Simulation summary

Compound, Symmetry, Case, Method, Remark, Result
Al2 Ir1 Pt1, Fm-3m, -, HISS, -, calculated band gap 0.00 eV
Pd1 Sb2, Pnnm, -, optB86b-vdW, -, density of states within about 0.2 eV of the Fermi level 0.394 states/eV per atom
ordered ZrSSe0.5Te0.5, P3m1, -, rVV10, without LO-TO splitting, top optical phonon 304 cm-1
As3 B2 Ga4 Sb3, P3m1, -, PET-OMat-S+D3(BJ) (machine-learned potential), -, elastic constant C44 27.27 GPa; Poisson's ratio (Hill average) 0.314; Vickers hardness (empirical estimate) 4.104 GPa; longitudinal speed of sound in a polycrystal 4.273 km/s; transverse speed of sound in a polycrystal 2.226 km/s; elastic Debye temperature 262.8 K
S2 Zr1, R-3m, -1% (0001) biaxial strain, PET-OMAD-S+D3(BJ) (machine-learned potential), -, lowest optical phonon at the zone centre (negative if imaginary) 27.77 cm⁻¹
K1 S2 Sc1, P-3m1, -, DFT-LDA, -, bulk modulus 59 GPa
Au1 La1 Y1 Zn1, F-43m, -, DFT-LDA, -, volume 23.2 Å³/atom
Sr2Ag3In, Cm, -, GGA-PBEsol, -, density of states within about 0.4 eV of the Fermi level 0.549 states/eV per atom
Ag2 In1 Pt1, I-4m2, -, HSEsol+SOC, -, volume 16.9 Å³/atom
ordered Zn1.5Cd0.5OS, C2, -, r2SCAN+D3(BJ), -, mean electron mass 0.17 m_e
Hf5 Pt3, P-4m2, -, HSE06 hybrid DFT, -, lowest optical phonon at the zone centre (negative if imaginary) 57.49 cm⁻¹
ZnCdAt4, P2221, +1.8% shear strain between [010] and [001], r2SCAN+D3(BJ), -, energy relative to the unstrained cell 0.454 meV/atom; shear stress 0.192 GPa